DFT results

* hydroxylated monoclinic ZrO<sub>2</sub>(-111) facet bearing 4.5 bridging OH groups per square nanometer, reaction O-H* + HfCpCl3 → O-HfCl3* + CpH (HfCpCl3 = trichloro(cyclopentadienyl)hafnium), supercell area of 1.33 nm²: HSE06-D3(BJ)//r²SCAN+rVV10 (remark: r2SCAN+rVV10 missed its lab check on barriers; a higher saddle may lie on the way; includes a rearrangement of the surface) activation barrier from the adsorbed state 1.13 eV
* gas-phase dissociation Fe(iPr-amd)⁺ → Fe⁺ + iPr-amd, iPr-amd: N,N'-diisopropylacetamidinato: ωB97M-V//ωB97X-D3(BJ) (remark: not checked against measurements; a ground state's spin is unsure) 0 K dissociation energy 5.12 eV
* pristine MgO(100), etch step *OH + *OH → *O + H2O(g) (H2O forming from OH and a neighbouring OH; once the site has reacted with 2 HBr), in-plane cell area of 1.41 nm²: RPBE//r²SCAN+rVV10 (remark: not checked against measurements; a higher saddle may lie on the way; the initial surface may have a lower form; the saddle covers only a later part of the step) reaction barrier height 1.39 eV, overall energy barrier (largest increase from any state to a subsequent one, including desorption) 1.39 eV
* post-reaction complex for the gas-phase ligand metathesis Ta(CH<sub>3</sub>)<sub>3</sub>Cl<sub>2</sub> + AlH<sub>3</sub> → TaH(CH<sub>3</sub>)<sub>3</sub>Cl + AlH<sub>2</sub>Cl, S = 0: ωB97X-D3(BJ) distance between the Ta and Cl atoms whose bond is broken in the reaction 3.94 Å, Mayer bond index of the Ta-Cl bond that the reaction cleaves 0.04, distance between the Al and H atoms whose bond is broken in the reaction 1.68 Å, Mayer bond index of the Al-H bond that the reaction cleaves 0.44, Ta–H separation for the bond created by the reaction 1.91 Å, Mayer bond order for the tantalum–hydrogen bond established in the course of the reaction 0.48
* gas-phase reaction MoOCl4 + cyclo[OSiH2OSiH2] → MoO(OSiH2OSiH2Cl)Cl3, second reactant: a molecular model of a siloxane ring of two Si; surface modeled: silica: transition-state theory with Eckart tunneling on ωB97M-V//ωB97X-D3(BJ) (remark: not checked against measurements; overstated, as the saddle lies below the reactants) log10 of the ratio of reaction rate to collision rate at 100 °C in the high-pressure limit -1.6, log10 of the ratio of reaction rate to collision rate at 200 °C in the high-pressure limit -2.3, log10 of the ratio of reaction rate to collision rate at 300 °C in the high-pressure limit -2.8, log10 of the ratio of reaction rate to collision rate at 400 °C in the high-pressure limit -3.1
* gas-phase reaction SiCpCl3 → SiCl3 + Cp: r²SCAN-D4//PBE0-D3(BJ) (remark: not checked against measurements) enthalpy of bond dissociation at 298 K 285.3 kJ mol⁻¹
* RuO2 (P42/mnm), H trapped at a vacancy of Ru, H next to 1 O: r²SCAN (remark: run without spin, though r2SCAN would give the crystal moments; it has a very soft mode at the vacancy, so its vibrations are rough) H vibrational energy ħω (lowest of three modes, frozen host lattice) 23 meV, second-lowest of the three local vibrational mode energies of H (host atoms fixed) 106 meV, energy of the highest of the three local vibrational modes of H in a frozen host lattice 440 meV
* carborundum (F-43m, #216), Na interstitial at an extrinsic (111) SF, net charge +1 e: HSE06 on r²SCAN geometries (remark: not checked against measurements) energy of segregation from the guest's lower-energy side of the polar fault to its preferred site within or next to the fault (negative when bound) -1.276 eV
* aluminium arsenide, point defect F<sub>i</sub>: r²SCAN Bader charge of the F atom in charge state +1 -0.88 e, Bader charge of the F atom in charge state -1 -0.99 e
* H-precovered Si(001)-(2×1), reaction site excepted, with one As atom as the nearest non-bonded top-layer neighbour of like type, reaction Ge2H6(g) → GeH3* + GeH3* (dissociative adsorption) at the two atoms of one dimer (bare Si and bare Si), H-free As, 2.36 nm² cell: r²SCAN+rVV10 (remark: not checked against measurements) adsorption energy of the reactant before it reacts (negative values mean binding) -0.55 eV, energy of the product relative to the separated reactants -2.69 eV
* clean (0001) facet of α-phase Al<sub>2</sub>O<sub>3</sub>, ordered monolayer of the alcohol C12H26O (R-OH → RO* + H*, R = dodecyl, H* on a surface anion), areal density 3.41 nm⁻², 2-molecule supercell: BEEF-vdW on rev-vdW-DF2 geometries (remark: this kind of calculation missed its lab check; such changes were mostly too negative) work function change upon coating (vacuum level shift, no band bending) 1.11 eV
* m-hafnium(IV) oxide, F<sub>O</sub>-Mg<sub>Hf</sub>, ground-state configuration in each charge state: DD-r²SCAN (remark: not checked against measurements) lowest principal value of the elastic dipole tensor for q = -1, E<sub>F</sub> = E<sub>VBM</sub> (positive = expansive) -4.2 eV, intermediate principal value of the elastic dipole tensor (positive = expansive) for charge state -1, Fermi level at the VBM 0.7 eV, largest principal value of the elastic dipole tensor in charge state -1 with the Fermi level at the VBM (positive for lattice expansion) 4.0 eV
* WF<sub>6</sub> on unpassivated hexagonal La<sub>2</sub>O<sub>3</sub>(0001), 0.83 intact molecules per nm²: r²SCAN+rVV10 (remark: not checked against measurements; a bond of the surface opens) adsorbate binding energy E<sub>b</sub> (more negative = stronger binding) -2.81 eV
* silicon (100)-(2×1) surface with one OH group and one hydrogen atom per dimer and the groups lined up on one side of the row, band of the Si-O stretch of O bonded to Mo and Si (mixed with the Mo-O stretch of O bonded to Mo and Si; bend of OH bonded to Si; one mode per cell) at the reacting site after the step O-H* + MoO2Cl2 → O-MoO2Cl* + HCl, simulation cell of 1.2 nm²: rev-vdW-DF2 (remark: not checked against measurements; the product may have lower forms) infrared intensity per cell for polarization perpendicular to the surface 19 km/mol
* single Ag atom on free-standing ML 1T-HfSe<sub>2</sub> with a top-bottom Se vacancy pair at the shortest possible separation: r²SCAN+rVV10 (remark: not checked against measurements; the empty opening is metastable; leaving the opening costs more) trans-sheet penetration energy barrier measured from the as-landed position 1.03 eV
* MoAl<sub>5</sub> (R-3c, #167), point defect Va<sub>Al</sub>, multiplicity-18 lattice site with local symmetry .2: r²SCAN + dilute-defect thermodynamics (remark: this method missed its lab check on diffusion in compounds) effective formation energy at 300 °C in the stoichiometric crystal 0.93 eV, Arrhenius formation energy at 300 °C in Al-rich material (0.2 at.% excess Al) 1.08 eV, Arrhenius formation energy at 300 °C in Mo-rich material (0.2 at.% excess Mo) 0.53 eV
* gas-phase dissociative electron attachment e⁻ + CH3CF=CH2 → CH2=CF + CH3⁻, parent molecule: 2-fluoropropene: r²SCAN-D4//ωB97X-D3(BJ) (remark: not checked against measurements) 0 K thermochemical threshold energy 4.31 eV
* a 6-atom Al cluster on monolayer 1T-PtSe2, lowest form found, unreacted with the surface: r²SCAN+rVV10 (remark: this method missed its lab check; a larger cell may hold a lower, longer shape; rests on an intact structure that is metastable against reacting with the surface) E<sub>b</sub> = [n E<sub>adatom</sub>/slab − E<sub>cluster</sub>/slab − (n − 1) E<sub>slab</sub>]/n 0.58 eV, detachment energy of one atom to an isolated adatom 0.92 eV, E<sub>f</sub>/atom, referenced to the bulk metal 1.14 eV, mean adsorption energy per atom relative to free atoms (positive = exothermic) 2.60 eV, splitting energy into 4-atom + 2-atom adsorbed clusters 1.42 eV, splitting energy into 3-atom + 3-atom adsorbed clusters 1.50 eV
* gaseous ScCl, name: scandium monochloride: ωB97M-V//ωB97X-D3(BJ) (remark: not checked against measurements) negative-ion vertical detachment energy 1.23 eV
* pair of neutral Pd and Cs atoms in vacuum, putative electronic ground state: scalar-relativistic r²SCAN energy difference ΔE between the second-lowest and lowest electronic configurations found at a separation of 0.6 Å 0.54 eV, energy difference ΔE between the second-lowest and lowest electronic configurations found at a separation of 0.7 Å 0.11 eV, energy difference ΔE between the second-lowest and lowest electronic configurations found at a separation of 0.8 Å 0.16 eV, energy difference ΔE between the second-lowest and lowest electronic configurations found at a separation of 0.9 Å 0.81 eV
* gaseous Mo(NCMe)2⁻, quartet, anion of: bis(acetonitrile)molybdenum: PBE0-D3(BJ)//ωB97X-D3(BJ) ΔE<sub>elec</sub>(sextet − quartet) 0.28 eV
* Σ41 (910)[001] symmetric tilt grain boundary in fcc Cu: GGA-PBEsol (remark: the same calculation in r2SCAN missed its lab check; may depend on the cell's size) specific grain boundary energy 0.793 J m-2
* CCO* → C2* + O* on Mo(111): rev-vdW-DF2 (remark: not checked against measurements) reaction energy relative to isolated adsorbed species, without coadsorbate interactions -1.10 eV
* clean (001) surface of C54-type TiSi<sub>2</sub>, reaction RuCpEt(CO)2 → Ru(C5H5)(CO)2* + Et* (RuCpEt(CO)2 = dicarbonyl(cyclopentadienyl)(ethyl)ruthenium), 10 Pa gas pressure, 1.57 nm² cell: transition-state theory on optB88-vdW//r²SCAN+rVV10 (remark: r2SCAN+rVV10 missed its lab check on sticking probabilities; a higher saddle may lie on the way; includes a rearrangement of the surface; the adsorbed molecule has a nearly broken bond; the slab has a lower form; with estimated vibrations) log10 of the forward rate constant from the adsorbed state (s⁻¹) at 250 °C 2.4